DFT results

| Formula | Case | Method | Remark | ⁷¹Ga quadrupole coupling constant (C_Q) [MHz] |
|---|---|---|---|---|
| amorphous InGaZnO4 (cooled at 270 K/ps) | Ga atom (bonded to 4 O; 2.83 Å from the defect) at an O vacancy holding one H (charge +1; as H on metal; the missing O was bonded to 2 In and 2 Zn; nearest metals Zn at 1.8 Å, Zn at 1.8 Å, In at 2.6 Å, In at 2.7 Å and Ga at 2.8 Å) | HSE06 on r²SCAN geometries | such values missed their lab check; a learned potential made the glass | -17.9 |